First-principles data

Compound  System  Functional  Remark  Log10 of the prefactor in s⁻¹ (including the zero-point term, 25 °C)  Log10 of the rate constant in s⁻¹ (once the molecule is beside the bond, 400 °C)  Log10 of the rate per bond in s⁻¹ (in equilibrium with the gas at 1 bar, 400 °C)  Log10 of the prefactor in s⁻¹ (including the zero-point term, 400 °C)  Log10 of the rate constant in s⁻¹ (once the molecule is beside the bond, 900 °C)  Log10 of the rate per bond in s⁻¹ (in equilibrium with the gas at 1 bar, 900 °C)
glassy SiO2 of low density  reaction Si-O + H2O → Si-OH + H-O of one molecule with one Si-O bond, single reaction site picked for a low TS: breaking bond 1.63 Å, first shell of attacked Si 4 O, first shell of leaving O 2 Si, angle at leaving atom 125°  transition-state theory on r2SCAN+rVV10  not checked against measurements; the glass is a bond-switching model; no tunnelling or back reaction  14.6  6.4  2.1  13.5  9.1  3.5